DFT results

Compound  Symmetry  Case  Theory  Remark  Result
near-interface dangling-bond defect on a Si atom bonded to three O atoms, in SiO₂ on (001) silicon (model 2)  -  2.6 Å into the amorphous SiO2 from interface 1, total charge 0, reaction: Si-H + HF → Si-F + H2  r2SCAN + harmonic transition-state theory  one path at one site in one model; only H's modes are counted; no tunnelling; not checked against measurements  kH/kD for the forward reaction at 125 °C 3.5; kH/kD for the forward reaction at 400 °C 2.4; reverse H/D kinetic isotope effect at 125 °C 1.5; reverse H/D kinetic isotope effect at 400 °C 1.7
ZrF(OH)₂ + OH dissociation channel of the isolated ZrF(OH)₃ molecule  -  -  CCSD(T)//ωB97X-D3(BJ)  not checked against measurements  bond strength (BDE, 0 K) 5.48 eV
Ru(C₆H₆)⁻ + C₆H₆ channel of dissociative attachment to Ru(C₆H₆)₂ in the gas phase  -  -  r2SCAN-D4//ωB97X-D3(BJ)  not checked against measurements  0 K thermochemical limit for the reaction 1.39 eV
bare (0001) surface of α-Al₂O₃  -  surface O atom (bonded to 3 Al, and to Ga of the adsorbate; level with the adsorbate-free surface's top heavy atom; one of 3 alike) beside reacted GaMe3 (split into CH3Ga (on O) and 2 × CH3 (on Al)), surface concentration Γ = 0.73 nm⁻²  r2SCAN on r2SCAN+rVV10 geometries  other products may be lower  ground-state QTAIM charge of O -1.58 e; Q_Bader of O (final state, incl. core-hole charge) -0.94 e; range of initial-state O 1s core-level shifts among like atoms (max − min) 0.11 eV
bare ruthenium(0001)  -  reaction toluidine → C7H8N* + H* (by N-H scission; toluidine = p-toluidine), simulation cell cross-section 1.01 nm²  RPBE//r2SCAN+rVV10  r2SCAN+rVV10 missed its lab check on barriers  activation energy Ea referenced to the adsorbed state 0.91 eV; transition-state energy referenced to the reactants at infinite separation 0.15 eV
B-Ta₂O₅  C2/c, no. 15  K atom occupying a Ta lattice site (K_Ta), dopant-favourable growth limit, (Δμ_K, Δμ_Ta) = (-3.67, -8.07) eV with respect to the elements  r2SCAN with HSE06 band edges  not converged with the cell's size; not checked against measurements  defect formation energy at the valence band maximum (q = -4) 15.22 eV
polar orthorhombic Pca2₁ Hf₀.₅Zr₀.₅O₂ with Al on an Hf site paired with a vacant O site at the 180° domain wall on (010)  -  cations ordered in alternating (001) layers, Pbca-type wall reversing the tetragonal pattern but keeping polar-layer registry, q = +1 complex involving a 3-coordinate O site, at (0, 0, 0) and (-0.25, -0.25, 0.25) in the paraelectric parent cell, one per 53 Å² of wall, switching path with O going through the cation plane  LDA on r2SCAN+rVV10 geometries  not checked against measurements  intrinsic domain-wall motion barrier (no defect) for the same wall area 0.766 eV
MnP-type NiSi  -  N atom occupying a Si lattice site (N_Si)  r2SCAN meta-GGA  not checked against measurements  trace of the relaxation volume tensor -3.8 Å3; dE_f/dε for biaxial strain in the (001) plane, tension positive 105 meV/%; ∂E_form/∂ε for [100] uniaxial loading with free lateral relaxation, tensile strain positive 14 meV/%
gas-phase ion-pair formation e⁻ + ScCp2 → ScCp⁺ + Cp⁻ + e⁻  -  -  B2GP-PLYP-D3(BJ)//ωB97X-D3(BJ)  not checked against measurements  0 K thermochemical limit for the reaction 8.27 eV
SiHCl₃ + HCOOH → SiHCl₂OCHO + HCl (gas-phase protonolysis)  -  -  ωB97X-D3(BJ)  -  interatomic distance R(Si-O) of the newly created bond in the first product 1.67 Å; MBO of the newly formed Si–O bond in product 1 1.11; charge on Si in the first product from Hirshfeld population analysis 0.41 e; d(H–Cl) of the new bond in the second product 1.28 Å; H-Cl Mayer BO (bond formed, product 2) 0.99
amorphous In-Zn oxide (In:Zn = 2:1)  -  O atom (bonded to 2 In and 2 Zn; to 3 In and 2 Zn without the defect; 3.24 Å from the defect) at an O vacancy holding one H (charge +1; as H on metal; the missing O was bonded to 3 In; nearest metals In at 1.8 Å, In at 2.1 Å, In at 3.5 Å, In at 3.6 Å and In at 3.6 Å)  HSE06 on r2SCAN geometries  such values missed their lab check; a learned potential made the glass; includes a lasting rearrangement of the glass  oxygen-17 quadrupolar coupling C_Q -2.90 MHz
gaseous Rh(NMe2)  -  name: (dimethylamido)rhodium  ωB97M-V//ωB97X-D3(BJ)  spin-contaminated  energy of the relaxed anion relative to the anion at the neutral geometry -0.04 eV
wurtzite ZnO doped with Si (4.17% of cation sites), charge-compensated by cation vacancies (4.17% of cation sites)  -  no applied stress, one SQS realization with cell contents Zn₄₄Si₂O₄₈, uniformly poled (one domain)  r2SCAN+rVV10  -  clamped-ion piezoelectric constant e33 -0.64 C/m²; e33, ionic part 1.90 C/m²; clamped-ion C33 315 GPa
one Co atom on free-standing graphene with a single C vacancy, at 2% biaxial tension  -  where it lands, in a periodic sheet of 71 atoms  r2SCAN+rVV10  -  vacuum level on the atom's side minus Fermi level 4.25 eV
gaseous InH2(NMe2)  -  name: (dimethylamido)dihydridoindium  CCSD(T)//ωB97X-D3(BJ)  not checked against measurements  ionization energy without geometry relaxation 7.96 eV; adiabatic IE 7.49 eV; EA (adiabatic) 0.44 eV; anion VDE 1.12 eV
interstitial oxygen in amorphous indium gallium zinc oxide (In:Ga:Zn = 1:1:2)  -  site whose relaxed q = 0 state is a peroxy group, bonds in Å: first O to Ga 1.96 and Zn 2.06, second O to Ga 1.88 and Zn 1.93  r2SCAN meta-GGA  a learned potential made the glass; not checked against measurements, and a related check on crystals missed; one site in one model  (0/2−) CTL above the VBM 0.12 eV
reaction Ir(EtCp)(chd)* → Ir(cyclo[C(CHCH3)CHCHCHCH])(chd)* + H* on Ir(111)  -  chd: 1,3-cyclohexadiene  rev-vdW-DF2  this method missed its lab check  ETS − EIS, with the adsorbed reactant as initial state 0.61 eV; transition-state energy relative to the gas-phase reactant -0.68 eV
an O vacancy near the interface of amorphous Al2O3 on bixbyite In2O3(001)  -  1.9 Å into the amorphous Al2O3 from interface 1, at a site bonded to 3 Al, Fermi level at the VBM of bixbyite In2O3, against O2 molecules  HISS  one site in one model; not checked against measurements  ΔHf (q = 0) 6.40 eV
GeCl₄ on clean RuAl(110)  -  coverage 1.00 per nm², reacted: split into GeCl (on Ru) and 3 × Cl (on Al and Ru), 3 Ge-Cl bonds opened  vdW-DF2  -  shortest bond from adsorbate Ge to surface Ru 2.39 Å
C  Fd3̄m, no. 227  substitutional O dopant (O_C), charge state -1, 1 unpaired electron, free-carrier scattering neglected, defect concentration 1 × 10²⁰ cm⁻³  r2SCAN + T-matrix and Boltzmann transport  this method missed its lab check on dopants that give free carriers; leaves out scattering by the defect's spin or reorientation; rough, as its spin state depends on the k-points  κL (300 K, defect mass perturbation only) 1990 W/m-K; κ_lat at room temperature with the defect modeled as a pure force-constant perturbation 727 W/m-K
gas-phase electron-impact dissociative ionization e + RuI₂(CO)₂ → RuI(CO)₂⁺ + I + 2e  -  -  PBE0-D3(BJ)//ωB97X-D3(BJ)  not checked against measurements  0 K thermochemical limit for the reaction 10.54 eV
conversion of adsorbed Rh(C₂H₅)(CO)₂ and adsorbed hydrogen into adsorbed Rh(CO)₂ and adsorbed C₂H₆ on Rh(111)  -  -  RPBE//rev-vdW-DF2  -  activation barrier with respect to the separately adsorbed reactants 0.77 eV
RhAl with an amorphous structure  -  rapidly cooled from the liquid state  r2SCAN on PBEsol geometries  a learned potential made the glass  electronic DOS N(εF) per atom 0.42 states/(eV atom); energy above the Pm-3m crystal 0.381 eV/atom
sinoite (Si₂ON₂)  -  Nb atom occupying a Si lattice site (Nb_Si), dopant-favourable growth limit, (Δμ_Nb, Δμ_Si) = (-1.63, -1.69) eV with respect to the elements  r2SCAN with HSE06 band edges  an unsure finite-size correction; not checked against measurements  defect formation energy at the valence band maximum (q = -3) 19.62 eV
the reaction Mo(PhEt)2* → Mo(cyclo[C(CHCH3)CHCHCHCHCH])(PhEt)* + H* on Mo(110) precovered with 9.1 NH per nm²  -  1.75 nm² cell, PhEt: ethylbenzene  optB88-vdW//rev-vdW-DF2  the same calculation in rev-vdW-DF2 missed its lab check on clean surfaces' barriers; the layer rearranges into a higher form than its reference, and a lower one may exist; it binds differently on the clean surface  change in transition-state energy from the clean surface, with both energies relative to the gas 1.42 eV
electron-induced heterolytic cleavage SiH₃ → SiH₂⁺ + H⁻ in the gas phase  -  -  r2SCAN-D4//ωB97X-D3(BJ)  not checked against measurements  0 K thermochemical limit for the reaction 11.41 eV
2-atom Al cluster on θ-TaN(0001) terminated by one monolayer of NH in the next N positions  -  energetically preferred flat adsorption geometry  DFT (PBEsol)  an idealized termination  minimum Al-Al interatomic distance in the cluster 2.89 Å; shortest distance to a surface N atom 1.91 Å; net Bader charge of the cluster 3.00 e; Σm_Hirshfeld over the cluster atoms (spin only) 0.0 Bohr magnetons; E_adh, frozen free-cluster reference (positive = bound) 5.24 eV
dissociative ionization of gaseous HNCO into NCO + H⁺ + 2 e⁻ by electron impact  -  parent molecule: isocyanic acid  B2GP-PLYP-D3(BJ)//ωB97X-D3(BJ)  this method's mean absolute error is over its lab check's limit  0 K thermochemical limit for the reaction 18.30 eV
4H-SiC  -  Sr atom occupying a Si lattice site (Sr_Si), 4H structure, k site of the Si sublattice, defect charge -2, 1e20 defects per cm³, phonon-carrier scattering excluded, isotropic average  HSE06 (partly with r2SCAN force constants) + T-matrix and Boltzmann transport  the same calculation in r2SCAN missed its lab check on dopants that give free carriers; the defect's scattering is probably a little low; may not be converged in the phonon mesh; from a small supercell, whose images affect the defect strongly  lattice thermal conductivity κL at 200 K 208 W/m-K; lattice thermal conductivity κL at 400 K 118 W/m-K; lattice thermal conductivity κL at 600 K 87.1 W/m-K
interstitial oxygen in amorphous indium gallium zinc oxide (In:Ga:Zn = 2:1:1)  -  site relaxing to a peroxide at q = 0, d(O–In) = 2.25, 2.34 Å on the first O and 2.23, 2.29, 2.30 Å on the second  r2SCAN meta-GGA  a learned potential made the glass; not checked against measurements, and a related check on crystals missed; one site in one model  (0/2−) CTL above the VBM 0.49 eV
amorphous Al₃O₃N network  -  one He atom, bottleneck of one cell, ring = 5 Al + 1 N + 4 O, d(bottleneck center–nearest atom) = 1.67 Å in the unperturbed host, guest–host d_min = 2.00 Å for He···O  rev-vdW-DF2 on r2SCAN+rVV10 geometries  not checked against measurements; a learned potential made the glass  ETS − E_gas for permeation (TS: highest point of the easiest path through the glass, gas: free-gas reference state) 1.78 eV; energy barrier for diffusion along the easiest path through the glass (highest point minus lowest-energy site) 1.64 eV
gaseous Cu(acac)  -  name: (acetylacetonato)copper  B2GP-PLYP-D3(BJ)//ωB97X-D3(BJ)  not checked against measurements  EA (adiabatic) 0.27 eV; anion VDE 0.76 eV